1. Q³ α-cristobalite SiO₂(101) surface (4.9 SiOH nm⁻²), band of the antisymmetric C-H stretch of CH3 bonded to C (12 modes per cell) at the reacting site after the step O-H* + Mo(NtBu)2(NMe2)2 → O-Mo(NtBu)2(NMe2)* + HNMe2, slab model with a cell area of 1.6 nm²: rev-vdW-DF2 (remark: such values missed their lab check in r2SCAN+rVV10; the product may have lower forms) intensity-weighted average harmonic wavenumber 3016 cm-1
2. β-Si3N4(0001) with 6.0 OH and 6.0 NH per nm², ordered monolayer of the silanetriol C10H7F17O3Si (O-H* + R-Si(OH)3 → O-Si(OH)2R* + H2O, R = 1H,1H,2H,2H-perfluorodecyl), 2 molecules per nm², 1 per cell: rev-vdW-DF2 (remark: this kind of calculation missed its lab check; the silanes aren't cross-linked) z_max(molecules) − z_max(uncoated surface), excluding H atoms 9.4 Å
3. gaseous TeS, name: tellurium monosulfide: CCSD(T)//ωB97X-D3(BJ) (remark: not checked against measurements) first vertical ionization energy 8.50 eV, first adiabatic ionization energy 8.57 eV, EA_v 1.82 eV, VDE of the anion 2.01 eV
4. a C dangling bond (backed by three Si) near the interface of nitrided SiO2 on the polar faces of 4H-SiC, 1.0 Å into the 4H-SiC from interface 2, the C face, (000-1), of 4H-SiC against nitrided SiO2: HISS (remark: one site in one model; the same calculation in HSE06 failed its lab check) effective electron correlation energy, U_eff, of the defect in charge state 0 2.31 eV
5. the reaction Al(CH3)3F* + MoF5* → Al(CH3)2F* + Mo(CH3)F5* on Mo(110): optB88-vdW//rev-vdW-DF2 (remark: the same calculation in rev-vdW-DF2 missed its lab check; the barrier may be far too high, as the path may not begin at the reactant's lowest pose; only an estimate, as no saddle converged; a reactant or product has no intact minimum) activation energy Ea (reference: reactants adsorbed separately) 1.82 eV
6. the reactant complex of the gas-phase ligand exchange SiH3N(CH3)2 + AlI3 → SiH2IN(CH3)2 + AlHI2, singlet: ωB97X-D3(BJ) Al-H internuclear distance for the bond formed in going from reactants to products 3.19 Å, MBO of the Al–H bond that forms in the reaction 0.00
7. gas-phase reaction Sc(nPr)Cl2 → ScCl2 + nPr: PBE0-D3(BJ) Sc-C internuclear distance to the outgoing ligand in the undissociated reactant 2.124 Å, overall Wiberg-Mayer bond order between the leaving ligand and the rest of the complex 0.81, relaxed force constant of the dissociating bond 180 N/m, Bader charge of the leaving ligand in the reactant -0.49 e, vertical electronic dissociation energy (unrelaxed fragments) 328 kJ/mol
8. charge-compensated Gd/Sc co-doped polar orthorhombic HfO₂ (Pca2_1) with Gd on 3.12% and Sc on 3.12% of cation sites and vacancies on 1.56% of O sites, unstressed, one Hf₃₀GdScO₆₃ special quasi-random structure, single-domain, long axis labelled 1, positive 3 along the polarization relative to the fluorite parent phase: LDA (remark: not checked against measurements) piezoelectric coefficient d33 -2.5 pm/V, piezoelectric coefficient d31 -1.1 pm/V, piezoelectric coefficient d32 -1.7 pm/V, piezoelectric coefficient d15 -1.3 pm/V, piezoelectric coefficient d24 8.0 pm/V, d33,f of a substrate-clamped film along the c axis -3.48 pm/V
9. bare Co(0001) surface, ordered monolayer of the sulfonic acid C18H38O3S (R-SO3H → RSO3* + ½ H2, R = octadecyl), 1-molecule cell, 3.17 molecules/nm²: optB88-vdW on rev-vdW-DF2 geometries (remark: this kind of calculation missed its lab check; such changes were mostly too negative; noisy by about 0.05 eV) ΔWF upon coating -0.09 eV
10. Ni/Si-terminated NiSi(111) with adsorbed BBB: rev-vdW-DF2 (remark: the surface itself rearranges) total net Bader charge summed over the adsorbate atoms -1.96 e, Δφ on adsorption at 1.16 nm² per adsorbate 0.02 eV, harmonic ν_max of the adsorbate 1048 cm-1
11. clean w-ZnO(101̄0), reaction Zn(CH3COO)2* + 2 H* (on O) → Zn vacancy holding 2 H + Zn(CH3COO)2(g) at a top Zn atom (originally bonded to 3 O), in-plane supercell area: 1.34 nm2: RPBE//r²SCAN+rVV10 (remark: not checked against measurements; a state may be metastable) E_des of the etch product 1.55 eV
12. MgO(100) (clean surface), surface O atom (bonded to 5 Mg, and to Si of the adsorbate; 0.1 Å above the adsorbate-free surface's top heavy atom) beside reacted trisilylamine (rearranged), coverage 0.71 × 10¹⁴ cm⁻²: r²SCAN ΔSCF on r²SCAN+rVV10 geometries (remark: its lab check passed, but had no case like this; other products may be lower) O 1s core ionization energy (relative to the vacuum level of the surface with no adsorbate, calibrated using one experimental peak) 534.22 eV, O 1s CLS relative to the substrate component 0.35 eV, initial-state term of ΔEB(O 1s) relative to the substrate line 0.56 eV, final-state relaxation term in BE(O 1s) − BE(substrate O 1s) -0.21 eV